First-principles data

Cs2AuAs (space group Cmcm), +1.5% biaxial strain in the (001) plane, other dimensions held
functional: mBJ
calculated smallest valence-to-conduction band gap at the same k-point: 1.591 eV

Be2ZnHgS4 (space group P-42m)
functional: HLE16
calculated smallest valence-to-conduction band gap at the same k-point: 2.828 eV

CaCuTeF (space group P4/nmm), +0.75% biaxial strain in the (001) plane
functional: hybrid DFT (HSE06)
calculated smallest valence-to-conduction band gap at the same k-point: 2.627 eV
elastic strain energy: 0.636 meV per atom
mean in-plane normal stress in the tension-positive convention: 0.703 GPa

beryllium telluride BeTe (space group P4/nmm, tetragonal)
functional: HSE06+D3(BJ)
calculated smallest valence-to-conduction band gap at the same k-point: 2.591 eV
measured: BeTe (zinc blende, F-43m): smallest direct gap 4.1 eV (300 K, optical reflection)

chalcopyrite ZnSiP₂ (space group I4̄2d, tetragonal), at 2.5 GPa
functional: PBE0
calculated smallest valence-to-conduction band gap at the same k-point: 2.594 eV
measured: ZnSiP2 (I-42d) at ambient pressure: smallest direct gap 2.96 eV (298 K)

MgCN₂ (space group R3̄m, rhombohedral)
functional: hybrid DFT (HSE06)
calculated smallest valence-to-conduction band gap at the same k-point: 5.821 eV

AuK₅O₂Te (space group P4/mmm, tetragonal)
functional: HSEsol
calculated smallest valence-to-conduction band gap at the same k-point: 2.622 eV

Cd4HgZnS6 (space group P3m1)
functional: RS-DDH
calculated smallest valence-to-conduction band gap at the same k-point: 1.842 eV